| formula | method | remark | result |
|---|---|---|---|
| Hf₅Si₃ deposited on Si (001), with Li segregation | r2SCAN with HSE06 band edges | this method failed its lab check | electron barrier 0.27 eV; hole barrier 0.85 eV |
| amorphous Sr0.6Hf0.4O1.4 on Si | dielectric-dependent PBE0 | a learned potential made the glass; this method failed its lab check | calculated insulator gap 5.570 eV |